Formula, Space group, System, Method, Remark, Result, experimental value
hexagonal TaMo2C3, "P-6m2, No. 187", -, PBEsol+SOC, -, DOS near EF (about ±0.4 eV) 0.396 states/eV per atom, -
Ti2Mo2S5Te3, P3m1, -, r2SCAN+D3(BJ), -, DOS near EF (about ±0.4 eV) 0.401 states/eV per atom, -
monoclinic Ni2SnPb7, "C2, No. 5", -, r2SCAN meta-GGA, -, DOS near EF (about ±0.4 eV) 0.550 states/eV per atom; ω_max(Γ) of the simulation cell 168.1 cm⁻¹, -
trigonal NiCuP2, "P-3m1, No. 164", -, HSE06 hybrid DFT, -, DOS near EF (about ±0.4 eV) 0.220 states/eV per atom, -
HfMoGe, Pnma, +0.5% biaxial strain in the (010) plane, HSE06 hybrid DFT, -, DOS near EF (about ±0.4 eV) 0.334 states/eV per atom; E_strained − E_unstrained 0.740 meV atom⁻¹; mean biaxial stress (tension positive) 1.373 GPa, -
tetragonal W2Al, "I4/mmm, No. 139", -, DFT-LDA, "doubtful: the average over energy may be far from the value at the Fermi level itself, and can even change the other way", DOS near EF (about ±0.4 eV) 0.638 states/eV per atom, -
rhombohedral ordered Sr0.5Ca1.5Rh3Mg, "R3m, No. 160", -, r2SCAN meta-GGA, "doubtful: the average over energy may be far from the value at the Fermi level itself, and can even change the other way", DOS near EF (about ±0.4 eV) 0.824 states/eV per atom, -
Mn3CuN, P-4m2, -, optB88-vdW, -, DOS near EF (about ±0.4 eV) 0.877 states/eV per atom; largest local magnetic moment (spin contribution) 2.395 μ_B, "Mn3CuN (tetragonal, P4/mmm): ordered moment 2.85 μB (for Mn, Mn I and II sites, approximate)"
monoclinic SrMgAg2Al2, "C2/m, No. 12", -, HSE06 hybrid DFT, -, DOS near EF (about ±0.4 eV) 0.338 states/eV per atom, -
tetragonal TiRhNi2, "P4/mmm, No. 123", -, DFT-LDA, -, DOS near EF (about ±0.4 eV) 0.878 states/eV per atom; spin polarization P close to the Fermi level -2.21 %; largest local magnetic moment (spin contribution) 0.038 μ_B, -
monoclinic ordered Zr2PSe1.5S0.5, "Pm, No. 6", -, r2SCAN+D3(BJ), -, DOS near EF (about ±0.4 eV) 0.308 states/eV per atom; ω_max(Γ) of the simulation cell 382.0 cm⁻¹; formation energy referenced to the R-3m phases of Zr2PS2 and Zr2PSe2 0.855 meV atom⁻¹, -
monoclinic InAl2N2P, "Cm, No. 8", -, r2SCAN meta-GGA, -, DOS near EF (about ±0.4 eV) 0.058 states/eV per atom, -
monoclinic ordered Cu5Sn0.5Ge0.5, "C2/m, No. 12", -, r2SCAN+D3(BJ)-ATM, -, DOS near EF (about ±0.4 eV) 0.274 states/eV per atom, -
orthorhombic Sr2CuPdAl6, "Amm2, No. 38", -, HSE06 hybrid DFT, -, DOS near EF (about ±0.4 eV) 0.340 states/eV per atom; ω_max(Γ) of the simulation cell 312.5 cm⁻¹; formation energy referenced to the I4mm phases of SrPdAl3 and SrCuAl3 -0.932 meV atom⁻¹, -
triclinic Au5Sn, "P-1, No. 2", -, HSE12, -, DOS near EF (about ±0.4 eV) 0.257 states/eV per atom, -
PtAgCu3, Cm, -, MS-PBEl, -, DOS near EF (about ±0.4 eV) 0.339 states/eV per atom, -
ZrTiAu2Al2, C2/m, -, r2SCAN+SOC, -, DOS near EF (about ±0.4 eV) 0.720 states/eV per atom, -
monoclinic Sn5GeSi3C3, "Cm, No. 8", +1% (010) biaxial strain, DFT (PBEsol), -, DOS near EF (about ±0.4 eV) 0.143 states/eV per atom; E_strained − E_unstrained 2.294 meV atom⁻¹; mean biaxial stress (tension positive) 1.777 GPa, -
Cu2Au7, P-31m, -, r2SCAN meta-GGA, -, DOS near EF (about ±0.4 eV) 0.261 states/eV per atom; ω_max(Γ) of the simulation cell 171.8 cm⁻¹, -
Zr4S2Se5Te, P3m1, -, r2SCAN meta-GGA, -, DOS near EF (about ±0.4 eV) 0.194 states/eV per atom, -
Ti3GaN, Pm-3m, -, vdW-DF3-opt1, -, DOS near EF (about ±0.4 eV) 1.063 states/eV per atom; ω_max(Γ) of the simulation cell 669.6 cm⁻¹, -
Fe6BSiGe, P-6, -, r2SCAN meta-GGA, -, DOS near EF (about ±0.4 eV) 0.419 states/eV per atom; spin polarization P close to the Fermi level -60.42 %; ω_max(Γ) of the simulation cell 592.5 cm⁻¹; largest local magnetic moment (spin contribution) 2.512 μ_B; formation energy referenced to the P-62m phases of Fe6BGe2 and Fe6BSi2 -2.155 meV atom⁻¹, -
Pt5Se6Te4, P3m1, +0.75% uniaxial strain along [11-20], rVV10, -, DOS near EF (about ±0.4 eV) 0.369 states/eV per atom; E_strained − E_unstrained 0.430 meV atom⁻¹; applied uniaxial stress (σ > 0 for tension) 0.782 GPa, -
La3SnN, Pm-3m, -, WC, -, DOS near EF (about ±0.4 eV) 0.652 states/eV per atom, -
tetragonal CuRhAl2, "P4/mmm, No. 123", -, DFT-LDA, -, DOS near EF (about ±0.4 eV) 0.352 states/eV per atom; ω_max(Γ) of the simulation cell 368.0 cm⁻¹, -
cubic K3WS4, "I-43m, No. 217", -, DFT-LDA, -, DOS near EF (about ±0.4 eV) 0.495 states/eV per atom, -
orthorhombic Al5N2Sb3, "Imm2, No. 44", -, HISS, -, DOS near EF (about ±0.4 eV) 0.086 states/eV per atom, -
monoclinic TaNb3Pt, "Cm, No. 8", -, DFT (PBEsol), -, DOS near EF (about ±0.4 eV) 0.833 states/eV per atom; shear modulus (VRH average) 77.87 GPa; polycrystalline Young's modulus (Hill) 208.4 GPa; ω_max(Γ) of the simulation cell 249.6 cm⁻¹; formation energy referenced to the I4/m phases of Ta4Pt and Nb4Pt -1.479 meV atom⁻¹; Hill-averaged Poisson ratio 0.338, -
Ti3C2As, P63/mmc, -, DFT-LDA, -, DOS near EF (about ±0.4 eV) 0.446 states/eV per atom, -
orthorhombic LaPtSb, "Cmcm, No. 63", -, HSE06 hybrid DFT, -, DOS near EF (about ±0.4 eV) 0.319 states/eV per atom, -
tetragonal CoNiZn2, "I4/mmm, No. 139", -, HSE06 hybrid DFT, -, DOS near EF (about ±0.4 eV) 0.342 states/eV per atom, -
tetragonal Ru2AlGe, "P4/mmm, No. 123", -, r2SCAN meta-GGA, -, DOS near EF (about ±0.4 eV) 0.440 states/eV per atom, -